According to r2SCAN, La2NiIr3As4 (P-4m2) has a 5d orbital population per La atom (occupied states) of 2.3, a band center ε_5d − E_F of occupied La states of -2.90 eV, a 4f orbital population per La atom (occupied states) of 0.2, a band center ε_4f − E_F of occupied La states of -1.87 eV, a 3d orbital population per Ni atom (occupied states) of 8.8 and a band center ε_3d − E_F of occupied Ni states of -2.17 eV. At the r2SCAN level, HfNiRuGa (F-43m) shows a 4s orbital population per Ga atom (occupied states) of 1.1, a band center ε_4s − E_F of occupied Ga states of -7.72 eV, a 4p orbital population per Ga atom (occupied states) of 2.4 and a band center ε_4p − E_F of occupied Ga states of -3.84 eV. According to r2SCAN, GaIn₅Mg₈ (I4̄) has a 5s orbital population per In atom (occupied states) of 1.6, a band center ε_5s − E_F of occupied In states of -5.46 eV, a 5p orbital population per In atom (occupied states) of 3.0, a band center ε_5p − E_F of occupied In states of -2.59 eV, a 4s orbital population per Ga atom (occupied states) of 1.7 and a band center ε_4s − E_F of occupied Ga states of -5.83 eV. According to r2SCAN+rVV10, Cs3K2NaI6 (C2/m) has a 5p orbital population per Cs atom (occupied states) of 6.0, a mean energy of the filled cesium 5p states measured from the valence band edge of -7.03 eV, a 3p orbital population per K atom (occupied states) of 6.0, a mean energy of the filled potassium 3p states measured from the valence band edge of -12.26 eV, a 5p orbital population per I atom (occupied states) of 5.7 and a mean energy of the filled iodine 5p states measured from the valence band edge of -0.52 eV. At the r2SCAN level, IrTa₃Hf₂ (P6₃/mmc) shows a 5d orbital population per Hf atom (occupied states) of 2.9, a band center ε_5d − E_F of occupied Hf states of -1.77 eV, a 5d orbital population per Ta atom (occupied states) of 4.1, a band center ε_5d − E_F of occupied Ta states of -2.16 eV, a 5d orbital population per Ir atom (occupied states) of 7.8 and a band center ε_5d − E_F of occupied Ir states of -3.78 eV. At the r2SCAN level, TaTl₂F₇ (C2/c) shows a 6s orbital population per Tl atom (occupied states) of 1.9, a mean energy of the filled thallium 6s states measured from the valence band edge of -1.43 eV, a 6p orbital population per Tl atom (occupied states) of 0.4, a mean energy of the filled thallium 6p states measured from the valence band edge of -3.08 eV, a 5d orbital population per Ta atom (occupied states) of 2.0 and a mean energy of the filled tantalum 5d states measured from the valence band edge of -4.65 eV. According to r2SCAN, GaCuIrCa₂ (Imm2) has a 4p orbital population per Ga atom (occupied states) of 2.8 and a band center ε_4p − E_F of occupied Ga states of -2.82 eV. At the r2SCAN level, body-centered cubic Mo shows a 4d orbital population per Mo atom (occupied states) of 5.1 and a band center ε_4d − E_F of occupied Mo states of -2.99 eV. At the r2SCAN level, Al₂CoSi₂ (C2/m) shows a 3d orbital population per Co atom (occupied states) of 8.1, a band center ε_3d − E_F of occupied Co states of -2.71 eV, a 3p orbital population per Al atom (occupied states) of 2.0, a band center ε_3p − E_F of occupied Al states of -5.50 eV, a 3p orbital population per Si atom (occupied states) of 2.9 and a band center ε_3p − E_F of occupied Si states of -4.88 eV. At the r2SCAN+U level, FeNb₃P₆O₂₄ (R3) shows a 3d orbital population per Fe atom (occupied states) of 5.5, a mean energy of the filled iron 3d states measured from the valence band edge of -5.38 eV, a 4d orbital population per Nb atom (occupied states) of 2.5, a mean energy of the filled niobium 4d states measured from the valence band edge of -4.65 eV, a 3p orbital population per P atom (occupied states) of 1.0 and a mean energy of the filled phosphorus 3p states measured from the valence band edge of -5.16 eV. At the r2SCAN level, YP₂ (P2₁/c) shows a 4d orbital population per Y atom (occupied states) of 2.0, a band center ε_4d − E_F of occupied Y states of -3.47 eV, a 3p orbital population per P atom (occupied states) of 3.6 and a band center ε_3p − E_F of occupied P states of -3.54 eV. According to r2SCAN, Ti₆Li₂O₁₃ (C2/m) has a 3d orbital population per Ti atom (occupied states) of 1.9, a mean energy of the filled titanium 3d states measured from the valence band edge of -2.88 eV, a 2p orbital population per O atom (occupied states) of 4.9 and a mean energy of the filled oxygen 2p states measured from the valence band edge of -2.06 eV.